Computed values

According to PW6B95-D3(BJ)//ωB97X-D3(BJ), the gas-phase protolysis GeCl(OCH3)3 + CH3OH → Ge(OCH3)4 + HCl has an enthalpy change from reactants to products at 298 K of 35.3 kJ mol⁻¹.
According to CCSD(T)//ωB97X-D3(BJ), Ga(CH3)3 + PH3 → Ga(CH3)2(PH2) + CH4 (gas-phase protonolysis) has an enthalpy change from reactants to products at 298 K of -59.0 kJ mol⁻¹.